At the RPBE ΔSCF on r²SCAN+rVV10 geometries level, a surface Ni atom (bonded to 6 Al and 4 Ni, and to Ga of the adsorbate; 0.2 Å below the adsorbate-free surface's top heavy atom; one of 2 alike) beside reacted GaEt3 (split into C4H10Ga (on Al and Ni) and C2H5 (on Al and Ni)) on bare NiAl(110) (coverage 1.08 per nm²) (remark: its lab check passed, but had no case like this; other products may be lower) shows a core-level Ni 2p3/2 binding energy (from the Fermi level, calibrated to one measured line) of 852.79 eV and a core-level Ni 2p3/2 binding-energy shift (relative to the substrate's own line) of -0.08 eV.
According to r²SCAN ΔSCF on r²SCAN+rVV10 geometries, a surface Ni atom (bonded to H and 4 Si, and to Al of the adsorbate; 0.2 Å above the adsorbate-free surface's top heavy atom) beside reacted AlMe3 (split into C2H6Al (on Ni and Si) and CH3 (on Si)) on bare NiSi (010) substrate (Pnma axes, b < a, c) (adsorption density 0.89 nm⁻²) (remark: its lab check passed, but had no case like this; the thin slab distorts; the surface is metastable, as it has a lower form; its calibration, in a metal, may not carry over; other products may be lower) has a core-level Ni 2p3/2 binding energy (from the Fermi level, calibrated to one measured line) of 853.34 eV.